Task: estimate the r2SCAN with independent particles and HSE06's gap, at 532 nm result for spinel ZnIn₂O₄ (space group Fd-3m) (gap: HSE06, wavelength: 532, thickness: 500).
Answer: refractive index at 532 nm (for photon energies below the direct gap) 2.04 and birefringence at 532 nm (if below the direct band gap) 0.000